Simulation summary

Compound  Symmetry  Case  Method  Remark  Result
a-La2Si2O7  -  reaction La-O + CH3OH → La-OCH3 + H-O of one molecule with one La-O bond, at a typical 2.74 Å La–O bond (attacked La with CN = 7 to O, leaving O bound to 4 La, angles 94°, 105° and 133° to the bond), final state  r2SCAN+rVV10  a learned potential made the glass; other bonds change too  distance from the attacked La to the leaving O 4.65 Å; distance from the attacked La to the molecule's O 2.40 Å; distance from the molecule's O to the transferred H 3.54 Å; distance from the leaving O to the transferred H 0.99 Å
amorphous In-Ga-Zn oxide (In:Ga:Zn = 5:1:6)  -  O atom (of a hydroxyl; neighbours In at 2.18 Å (which has 5 O), In at 2.22 Å (6 O), In at 2.55 Å (6 O); H at 0.971 Å; 0.97 Å from the defect) at interstitial H (charge +1; as a hydroxyl; nearest metals In at 2.6 Å, In at 2.7 Å, In at 2.7 Å, Zn at 2.9 Å and Ga at 2.9 Å), 1 eV broadening, energy scale calibrated to ZnO's measured peak  r2SCAN with half a core hole  such values missed their lab check; a learned potential made the glass; includes a lasting rearrangement of the glass  onset of the O K-edge absorption (where the cross-section reaches 0.25 Mb) 533.23 eV; centroid of the O K-edge absorption (over 528 to 548 eV) 539.64 eV; peak energy of the O K-edge absorption (1st of 4 peaks) 535.4 eV; peak energy of the O K-edge absorption (2nd of 4 peaks) 538.5 eV; peak energy of the O K-edge absorption (3rd of 4 peaks) 541.2 eV; peak energy of the O K-edge absorption (4th of 4 peaks) 546.1 eV
ScF3(100) (6-fold coordinated site)  -  reaction Sc* + 3 F* + HI(g) → Sc vacancy + ScF2I(g) + HF(g) at a top Sc atom (originally bonded to 6 F), surface unit cell of 1.62 nm²  r2SCAN+rVV10  this method missed its lab check on which materials etch; includes a rearrangement of the surface; the vacancy's form may be peculiar to r2SCAN+rVV10  overall reaction energy per atom removed 4.73 eV
Al2O3 on In3GaZn2O8 (both amorphous)  -  O atom (bonded to 1 Ga at 1.83 Å, 1 Zn at 1.84 Å and 1 In at 2.16 Å; 3.7 Å from the defect's centre; 1.8 Å into the amorphous In3GaZn2O8 from the interface) at an In vacancy with added H (charge 0; 1.7 Å into the amorphous In3GaZn2O8 from the interface) in a stack  PBEsol ΔSCF on HSE06 geometries  atoms' shifts narrowly missed their lab check; one small model of the interface  core-level O 1s binding-energy shift (relative to the mean line inside the amorphous In3GaZn2O8 without the defect) -0.56 eV; initial-state part of the O 1s shift (relative to the mean line inside the amorphous In3GaZn2O8 without the defect) -0.93 eV; final-state (screening) part of the O 1s shift (relative to the mean line inside the amorphous In3GaZn2O8 without the defect) 0.37 eV
gallia  C2/m  β-Ga2O3 structure, b < c < a, β = 104°, uniaxial strain perpendicular to (010), in-plane lattice parameters fixed  DFT-r2SCAN  past the first instability in r2SCAN  in-plane normal stress (along [100], at the highest stress, positive in tension) 20.5 GPa; in-plane normal stress (perpendicular to [100] in the plane, at the highest stress, positive in tension) 4.46 GPa; shortest Ga-O distance (among the unstrained crystal's neighbours, at the highest stress) 1.86 Å; longest Ga-O distance (among the unstrained crystal's neighbours, at the highest stress) 2.59 Å
2H-tungsten diselenide  -  N_{Se}, total magnetic moment 1 μB for q = 0 and 0 μB for q = -1  HISS  such barriers missed their lab check, and real ones can be far lower  Marcus capture barrier (hole capture at charge -1) 0.66 eV
amorphous mixed oxide of indium, gallium and zinc in the atomic proportions 5:1:3  -  In atom (bonded to 6 O at 2.07 to 2.29 Å), pristine, quenched model 5  DFT-r2SCAN  such values missed their lab check, which had only other elements; a learned potential made the glass  quadrupole coupling C_Q of ¹¹⁵In -225 MHz; field-gradient asymmetry η 0.21
α-cristobalite SiO2(101) with 4.9 single silanols per nm²  -  reaction O-Si(OEt)3* + H2O + H2O → O-Si(OH)(OEt)2* + EtOH + H2O (co-reactant's ligand exchange; following O-H* + Si(OEt)4 → O-Si(OEt)3* + EtOH; the grafted Si is bonded to one O of the surface), 1.63 nm² cell  RPBE//r2SCAN+rVV10  r2SCAN+rVV10 missed its lab check on barriers; a lower path may exist  activation barrier (from the adsorbed state) 1.85 eV; transition-state energy (relative to the separated reactants) 1.26 eV; reverse barrier (from the adsorbed products) 1.00 eV; overall barrier (largest rise from any state to a later one, desorption included) 1.85 eV
bixbyite-phase Y2O3(111) after hydroxylation, with 3.1 OH/nm² in bridging positions  -  N atom (in C6H18N3Ti; bonded to 2 C and Ti) of the adsorbed product of the step O-H* + Ti(NMe2)4 → O-Ti(NMe2)3* + HNMe2, θ = 0.52 nm⁻²  HSE06 ΔSCF on r2SCAN+rVV10 geometries  its lab check passed, but had no case like this; the product may have lower forms  core-level N 1s binding energy (from the vacuum level of the adsorbate-free surface, calibrated to one measured line) 402.43 eV
the aqueous cleavage of the Ti-O bond of Ti(OH)3-OTi(OH)3 (a cluster model of TiO2) by water (helped by NH3)  -  3 further explicit waters, etchant at 1 mol/L, hydrolysis  PBE0-D3(BJ)/SMD//B3LYP-D4  this method missed its lab check; B3LYP-D4 and ωB97M-V disagree, so the saddle may be misplaced; the metal has fewer neighbors than in many solids, so may react far more easily than its film; the metal may hold too few waters; ωB97M-V's barriers on metals are below measured ones; forms with a further bridge, which can be much lower, were left out  Gibbs energy barrier at 25 °C (largest rise from the reactants or any minimum reached first) 50.5 kJ/mol; log10 of the Eyring rate per bond in s⁻¹ (25 °C, 1 mol/L of etchant) 3.9
monoclinic hafnium dioxide  -  nearest-neighbor Ta_{Hf}–H_{i} pair, charge -1, C1 symmetry, local vibrational mode: the 3rd highest of 3  DFT-r2SCAN  -  isotope shift of the harmonic wavenumber (¹⁸O in place of ¹⁶O at a nearby O) -5.1 cm-1
transition state in the aqueous oxidation of the Si-H bond of SiH(CH3)2-H (a cluster model of hydrogen-rich SiC or SiCO) by HO2⁻  -  3 further explicit waters, etchant at 1 mol/L, one-step oxidation; at this point: Si-O forms, H-O forms, Si-H breaks, O-O breaks and H transfer  B3LYP-D4/C-PCM  -  Si-H distance (bond to the leaving group) 1.639 Å; magnitude of the imaginary frequency 602 cm-1; Si-O distance (forming bond) 1.763 Å; angle between the forming bond and the bond to the leaving group 62 degrees
Si on Zr's site in amorphous Zr41Si11N48  -  mean over sites  DFT-r2SCAN  not checked against measurements; a learned potential made the glass  substitution energy (against bulk Si and bulk Zr) 2.35 eV
hexagonal lanthanum(III) oxide  -  nearest-neighbor N_{O}–Y_{La} pair, charge 0, spin 1/2, on the O site with 6 La at a mean 2.73 Å, about Cs symmetry, nucleus: O with 4 La at 2.36 to 2.40 Å, 3.1 Å from the atom with the most spin  PBEsol on HSE06 geometries  -  isotropic ¹⁷O hyperfine coupling a -0.76 MHz; axial ¹⁷O hyperfine coupling b (A∥ = a + 2b) -2.16 MHz; quadrupole coupling eQVzz/h of ¹⁷O -0.27 MHz; net spin on the atom (in its Voronoi cell) 0.014 electrons
ordered Hf0.5Zr0.5O2  Pc  nearest-neighbor Ta_{Hf}–H_{i} pair, polar orthorhombic phase, Hf and Zr in alternate (001) planes, charge -1, spin 1/2, about C1 symmetry, nucleus: O with 1 Ta at 2.12 Å, 2 Zr at 2.19 to 2.23 Å and 1 Hf at 2.26 Å, 2.12 Å from the atom with the most spin  PBEsol on HSE06 geometries  -  isotropic ¹⁷O hyperfine coupling a 1.01 MHz; axial ¹⁷O hyperfine coupling b (A∥ = a + 2b) -4.23 MHz; quadrupole coupling eQVzz/h of ¹⁷O 1.63 MHz; net spin on the atom (in its Voronoi cell) 0.038 electrons
tetragonal polymorph of Hf0.5Zr0.5O2 (P42/nmc) with 3.12% of its cation sites taken by Mg and 6.25% by Ta  -  unstressed, disorder represented by a single Zr15Hf14Ta2MgO64 quasirandom cell  DFT (LDA)  the same calculation in r2SCAN+rVV10 missed its lab check; functionals disagree widely  mean static permittivity (at fixed strain) 56.4; lowest principal static permittivity (at fixed strain) 20.1; middle principal static permittivity (at fixed strain) 65.8; highest principal static permittivity (at fixed strain) 83.4
Cr at the coincidence interface of Cu(111) with N-terminated WC-type TaN(0001)  -  substituting on the most compressed Cu site, one solute atom per 0.66 nm², matched at 4:3 surface cells, rotated by 30°, TaN strained by -0.6% and -0.6%  DFT-r2SCAN  not checked against measurements; an idealized interface, with no sites tried inside the TaN; the two sides sheared, so it depends on the coverage  segregation energy from a substitutional site in bulk Cu (negative if bound) -0.28 eV
zirconium diboride  P6/mmm  lithium impurity atoms dissolved, chemical potentials bounded by the elemental phases or spontaneous vacancy formation, competing compounds not considered  PBEsol on r2SCAN geometries  the same calculation in r2SCAN missed its lab check; may not be converged with the cell's size; this route is in doubt  equilibrium activation energy of diffusion by Zr vacancies, from its most stable site (Zr-rich) 10.77 eV; equilibrium activation energy of diffusion by Zr vacancies, from its most stable site (B-rich) 7.53 eV
bond-breaking step CH3CNC(CH)CH2* → CH2C(CH)N* + CH3C* on the Al/Cu-terminated (101) slab of θ-CuAl2  -  -  optB88-vdW//rev-vdW-DF2  not checked against measurements  reaction energy (each species adsorbed separately) -0.60 eV
indium gallium zinc oxide  R3m  Si_{i}, ordered approximant, net defect charge +4 e, 1×10²⁶ defects/m³, e-ph scattering omitted  r2SCAN + T-matrix and Boltzmann transport  this method missed its lab check on dopants that give free carriers; the defect's scattering is probably a little low; the real, disordered material conducts heat much less well; rough, as an atom is too loosely held to be harmonic; its structure depends on the supercell's size  mean phonon-defect scattering rate from the force-constant change alone (0.5 THz) 3.5 ns⁻¹; mean phonon-defect scattering rate from the force-constant change alone (1 THz) 78 ns⁻¹; mean phonon-defect scattering rate from the force-constant change alone (1.5 THz) 130 ns⁻¹; mean phonon-defect scattering rate from the force-constant change alone (2 THz) 260 ns⁻¹; mean phonon-defect scattering rate from the force-constant change alone (3 THz) 130 ns⁻¹; mean phonon-defect scattering rate from the force-constant change alone (4 THz) 180 ns⁻¹
β-Si3N4(0001) with NH2 and NH coverages of 6.0 and 6.0 nm⁻²  -  band of the scissor of NH2 bonded to Si (2 modes per cell) at the reacting site after the step N-H* + Mo(NtBu)2(NMe2)2 → N-Mo(NtBu)2(NMe2)* + HNMe2, 1.5 nm² supercell  rev-vdW-DF2  not checked against measurements; the product may have lower forms  infrared intensity (per cell, field normal to the surface) 36 km/mol
SiF2I2* → SiF2I* + I* on CoSi2(110)  -  -  non-spin-polarized r2SCAN+rVV10//rev-vdW-DF2  the same calculation in rev-vdW-DF2 missed its lab check; these minima needn't be the lowest  forward barrier from the local minimum just before the transition state 0.147 eV; reverse barrier from the local minimum just after the transition state 1.223 eV
polar o-Hf0.5Zr0.5O2 with 3.12% of the cations replaced by Sr and 1.56% of the O sites left vacant as compensation  -  coherent with the (111) plane of the polar phase at +1% biaxial strain, in its own most stable orientation, one SQS supercell (Zr16Hf15SrO63)  HSE06 on r2SCAN+rVV10 geometries  not checked against measurements  energy relative to the polar Pca21 film 0.0 meV per formula unit
In-Zn-O in the amorphous phase (In:Zn at. ratio 1:3)  -  H atom (neighbours Zn at 1.63 Å (which has 3 O), Zn at 1.66 Å (3 O); nearest O at 2.32 and 2.59 Å) at an O vacancy with one H 3.4 Å away (charge -1; as H on metal; the missing O was bonded to 4 Zn; the metals nearest to the vacant site are In at 1.8 Å, Zn at 1.9 Å, Zn at 1.9 Å, Zn at 2.7 Å and Zn at 3.1 Å)  DFT-r2SCAN  such values missed their lab check, which had only other elements; a learned potential made the glass; it may ionize in a larger cell; metals trap two of the electrons, and in HSE06 such forms are almost never as stable as charge +1  quadrupole coupling C_Q of ²H 0.073 MHz; field-gradient asymmetry η 0.44
bare GaN (10-10) substrate  -  In atom (bonded to 3 C, and to N of the surface) of intact adsorbed InMe3, θ = 1.01 nm⁻²  HSE06 ΔSCF on r2SCAN+rVV10 geometries  its lab check passed, but had no case like this; its calibration, in a metal, may not carry over; at best metastable, as a reacted form is lower  core-level In 3d5/2 binding energy (from the vacuum level of the adsorbate-free surface, calibrated to one measured line) 448.60 eV
bare TiO2-terminated tetragonal SrTiO3(001)  -  etch step *OH + *OH → *O + H2O(g) (H2O forming from OH and a neighbouring OH; once the site has reacted with 2 HCl), surface unit cell of 1.21 nm²  ωB97M-V//r2SCAN+rVV10  not checked against measurements; the initial surface may have a lower form  reaction energy (to the separated products) 2.13 eV; reaction energy (to the adsorbed products, before desorption) 0.78 eV
hydroxylated α-Al2O3(0001), with 15.3 bridging OH per nm²  -  reaction O-H* + Si3H8 → O-SiH2(SiH3)* + SiH4 (first ligand exchange), 1.37 nm² cell  rev-vdW-DF2//r2SCAN+rVV10  r2SCAN+rVV10 missed its lab check on barriers  activation barrier (from the adsorbed state) 1.46 eV; transition-state energy (relative to the separated reactants) 0.96 eV; reverse barrier (from the adsorbed products) 0.88 eV; overall barrier (largest rise from any state to a later one, desorption included) 1.46 eV
dissociation of SiH2CH3* into SiHCH3* and H* on the Si-terminated HfSi(210) surface (lattice parameters b < c < a)  -  -  rev-vdW-DF2  not checked against measurements  reaction energy (each species adsorbed separately) 0.12 eV
amorphous mixed oxide of indium, gallium and zinc in the atomic proportions 1:1:4  -  O atom (bonded to 4 Zn; 3.85 Å from the defect) at an O vacancy (charge 0; the missing O was bonded to 1 Ga and 2 Zn; nearest metals Ga at 1.5 Å, Zn at 1.7 Å, Zn at 2.2 Å, Zn at 3.1 Å and Zn at 3.2 Å)  DFT-r2SCAN  not checked against measurements; a learned potential made the glass; with the core hole its sign may differ  initial-state O 1s binding-energy shift (relative to its element's mean in the defect-free film) -0.26 eV; initial-state O 1s binding-energy shift (relative to the same atom without the defect) 0.13 eV
silicon  -  nearest-neighbor Au_{Si}–Mn_{i} pair, charge +1, spin 3/2, about C3v symmetry, nucleus: Si with 4 Si at 2.34 to 2.42 Å and 1 Mn at 2.51 Å, 2.51 Å from the atom with the most spin, mean of 3 alike  r2SCAN on HSE06 geometries  may be spin-contaminated; sensitive to the k-mesh  net spin on the atom (in its Voronoi cell) 0.059 electrons
cation–anion codoped Pca2₁ Hf0.5Zr0.5O2 (Sc on 6.25% of cation sites, H on 3.12% of anion sites)  -  stress-free, one SQS (Hf15Zr15Sc2O62H2), homogeneous switching, polar layers become spacers and spacers become polar  HSE06 on r2SCAN+rVV10 geometries  not checked against measurements; may be too low, as this method's own top may lie elsewhere; another path to the same state is lower  switching barrier 59.7 meV per formula unit
SiH3SiH2 adsorbed on Ru(0001) precovered with 5.9 Cl per nm²  -  1.02 nm² cell  rev-vdW-DF2  this method missed its lab check on clean surfaces; an adsorbate has partly split; an adsorbed state may be short-lived  change in adsorption energy from the clean surface (positive if weaker) 1.78 eV